First-principles data

- Ta3B2C (space group No. 65), partner: Cu(111): r2SCAN work of adhesion at the interface with Cu(111) calculated with the r2SCAN functional 2.80 J/m2, wetting ratio with the copper (111) surface calculated using the r²SCAN meta-GGA 0.89, interfacial energy with Cu(111) (r2SCAN) 0.58 J/m2
- Ta4NiAs (space group No. 97), partner: Cu(111): r2SCAN work of adhesion at the interface with Cu(111) calculated with the r2SCAN functional 3.53 J/m2, wetting ratio with the copper (111) surface calculated using the r²SCAN meta-GGA 1.12
- Ti9Re7Ni2 (space group P-31m), partner: Cu(111), face: (1 0 0): r2SCAN work of adhesion at the interface with Cu(111) calculated with the r2SCAN functional 3.52 J/m2, wetting ratio with the copper (111) surface calculated using the r²SCAN meta-GGA 1.12, interfacial energy with Cu(111) (r2SCAN) 0.74 J/m2
- ScTi14Re5OsB18 (space group No. 38): r2SCAN work of adhesion at the interface with Cu(111) calculated with the r2SCAN functional 3.58 J/m2, wetting ratio with the copper (111) surface calculated using the r²SCAN meta-GGA 1.14
- Ta5WC3 (space group No. 156), partner: Cu(111): r2SCAN work of adhesion at the interface with Cu(111) calculated with the r2SCAN functional 3.87 J/m2